## 3C-SiC, P(Si)-Va(Si) associate, polytype 3C, defect charge 0, total spin 3/2, point group close to Cs
HSE results
spin population summed over all C atoms: 2.87 electrons
spin population summed over all P atoms: 0.01 electrons
spin population summed over all Si atoms: 0.12 electrons